{"compound": "hydroxylated wurtzite ZnO(0001), with 5.6 bridging OH per nm²", "system": "surface Zn atom (bonded to 3 O, and to Cl of the adsorbate; 1.5 Å below the adsorbate-free surface's top heavy atom) beside intact adsorbed SiH2Cl2, coverage 0.92 per nm²", "method": "PBEsol ΔSCF on r2SCAN+rVV10 geometries", "remark": "its lab check passed, but had no case like this; the slab has an unscreened polarization field; the slab's own field lowers the top's lines by roughly 0.2 eV against the substrate's; its calibration, in a metal, may not carry over; at best metastable, as a reacted form is lower; a bond of the surface opens", "Zn 2p3/2 core ionization energy (relative to the vacuum level of the surface with no adsorbate, calibrated using one experimental peak) [eV]": 1024.47}